Calculated properties

Crystal  Symmetry  Case  observed  Functional  Calculated band gap [eV]
CdInPS  R3m  -  -  DD-RSH-CAM with spin-orbit coupling  1.74
InNbO3  R-3  -  -  HSEsol  1.43
Ag16CdMg7O32  I-4  spin-restricted  -  DFT (r2SCAN)  0.97
NaNb3O8  Pmmn  -  -  hybrid DFT (HSE06)  4.14
B2Ta3  P4/mbm  -  -  DFT (r2SCAN)  0.00
chalcopyrite AgAlSe2  I-42d  -  band gap 2.55 eV (chalcopyrite)  DD-r2SCANH with spin-orbit coupling  2.73
trigonal Ge4Sb2Te7  -  -  -  hybrid DFT (HSE06)  0.59
As2Ba2O11TeZn2  P21/c  -  -  hybrid DFT (HSE06)  5.25